Relaxed structures from a DFT study of Be on Si's site next to interstitial H in SiC (P63mc); 4H polytype, on the quasi-cubic site of Si

They can include metastable forms, forms that only their symmetry keeps from distorting, and reference structures, such as a clean host or a free molecule. Many lattices were held, and may come from another functional. Learned potentials proposed many of the starting structures, and made any amorphous part.

A supercell with the defect (1 Be, 80 C, 1 H and 79 Si atoms, net moment 1 μB), relaxed in HSE06:
161
Lattice="-6.1558 10.6622 0 7.6948 -2.6655 -10.0772 -12.3116 -5.3311 0" pbc="T T T"
Si -6.157 -5.321 -10.074
Si -3.067 -5.326 -10.072
Si -4.614 -2.626 -10.072
Si 3.076 0.005 -10.076
H -6.154 -0.065 -9.055
C -6.154 -5.326 -8.186
C -3.076 -5.332 -8.187
C -7.694 -2.658 -8.186
C -4.615 -2.658 -8.182
C -1.539 -2.665 -8.188
C 1.539 -2.666 -8.188
C 4.619 -2.664 -8.189
C -9.227 -0.002 -8.191
C -3.082 -0.001 -8.187
C 0.001 0.001 -8.187
C 3.078 0.002 -8.188
C -10.769 2.665 -8.188
C -7.689 2.658 -8.189
C -4.619 2.656 -8.189
C -1.54 2.664 -8.186
C 1.539 2.667 -8.19
C -6.155 5.327 -8.19
C -3.077 5.33 -8.188
C 0 5.331 -8.189
C -6.155 -0.01 -7.978
Si -4.616 -6.22 -7.56
Si -3.077 -3.555 -7.556
Si -0.002 -3.558 -7.561
Si -6.156 -3.547 -7.556
Si -1.54 -0.886 -7.56
Si 1.537 -0.888 -7.56
Si 4.617 -0.887 -7.561
Si -9.229 1.772 -7.56
Si -3.08 1.773 -7.555
Si -0.001 1.778 -7.558
Si 3.077 1.779 -7.561
Si -7.694 4.437 -7.56
Si -4.616 4.436 -7.563
Si -1.539 4.44 -7.561
Si 1.541 4.445 -7.564
Si -3.078 7.107 -7.562
Si 0.001 7.108 -7.562
Si -7.718 -0.9 -7.508
Si -4.592 -0.898 -7.504
Si -6.153 1.795 -7.519
C -7.697 -6.218 -5.667
C -9.236 -3.552 -5.665
C -3.081 -3.557 -5.66
C -6.158 -3.549 -5.661
C -10.773 -0.889 -5.667
C -1.54 -0.889 -5.661
C 1.536 -0.89 -5.666
C -12.313 1.778 -5.668
C -9.231 1.772 -5.664
C -3.08 1.775 -5.656
C -0.002 1.777 -5.662
C -10.774 4.441 -5.667
C -7.699 4.438 -5.663
C -4.621 4.439 -5.667
C -1.541 4.442 -5.665
C -6.162 7.103 -5.669
C -3.08 7.108 -5.668
C -7.707 -0.897 -5.625
C -4.605 -0.896 -5.623
C -6.156 1.785 -5.633
Si -3.083 5.331 -5.052
Si 0.001 5.332 -5.051
Si -4.624 7.994 -5.052
Si -6.156 -5.327 -5.047
Si -7.698 -2.671 -5.026
Si -4.615 -2.671 -5.024
Si -1.541 -2.667 -5.04
Si -9.239 0 -5.027
Si -6.155 -0.002 -5.023
Si -3.071 0.001 -5.023
Si 0 0 -5.04
Si 3.076 0.002 -5.049
Si -10.768 2.663 -5.049
Si -7.697 2.666 -5.028
Si -4.614 2.668 -5.028
Si -1.54 2.667 -5.039
Si 1.537 2.667 -5.042
Si -9.236 5.329 -5.039
Si -6.16 5.328 -5.043
Si -1.54 7.999 -5.047
C -9.235 -5.323 -3.165
C -12.304 0 -3.164
C -13.85 2.674 -3.151
C -10.761 2.661 -3.167
C -12.31 5.339 -3.165
C -6.16 5.329 -3.152
C -3.088 5.33 -3.166
C -4.631 7.991 -3.171
C -10.772 -2.663 -3.15
C -7.694 -2.67 -3.14
C -4.616 -2.669 -3.138
C -9.234 0 -3.141
C -6.154 0 -3.137
C -3.073 0.003 -3.137
C 0 0.001 -3.149
C -7.695 2.666 -3.141
C -4.614 2.668 -3.141
C -1.538 2.67 -3.148
C -9.235 5.329 -3.148
C -7.698 7.996 -3.15
Si -10.772 -4.442 -2.521
Si -7.693 -4.449 -2.52
Si -12.311 -1.772 -2.521
Si -9.232 -1.778 -2.516
Si -6.154 -1.779 -2.512
Si -3.077 -1.777 -2.514
Si -13.855 0.874 -2.549
Si -10.771 0.892 -2.521
Si -7.693 0.89 -2.513
Si -4.613 0.891 -2.513
Si -1.535 0.893 -2.515
Si -15.421 3.561 -2.541
Si -12.28 3.567 -2.535
Si -9.232 3.553 -2.514
Si -6.155 3.555 -2.516
Si -3.076 3.559 -2.517
Si -10.772 6.218 -2.512
Si -7.697 6.219 -2.519
Si -4.622 6.221 -2.528
Si -6.159 8.885 -2.519
C -13.854 0.833 -0.68
C -15.423 3.557 -0.68
C -12.281 3.561 -0.676
C -10.768 -4.444 -0.625
C -12.31 -1.769 -0.624
C -9.228 -1.777 -0.621
C -6.154 -1.778 -0.619
C -10.765 0.892 -0.627
C -7.691 0.889 -0.619
C -4.613 0.891 -0.619
C -1.535 0.895 -0.62
Be -13.831 2.764 -0.624
C -9.231 3.55 -0.618
C -6.155 3.556 -0.621
C -3.078 3.561 -0.62
C -13.846 6.214 -0.627
C -10.776 6.218 -0.618
C -7.698 6.219 -0.623
C -4.623 6.221 -0.632
C -9.234 8.886 -0.62
C -6.16 8.883 -0.622
Si -7.691 -2.672 -0.001
Si -15.39 0.027 -0.002
Si -9.231 0.003 0
Si -6.154 0 0.001
Si -3.076 0.002 0
Si -16.909 2.671 -0.014
Si -10.796 2.675 -0.011
Si -7.696 2.667 0
Si -18.464 5.329 -0.001
Si -15.367 5.303 -0.006
Si -12.318 5.3 -0.011
Si -9.238 5.327 -0.001
Si -6.159 5.333 -0.003
Si -10.773 7.993 0
Si -7.696 7.996 -0.002
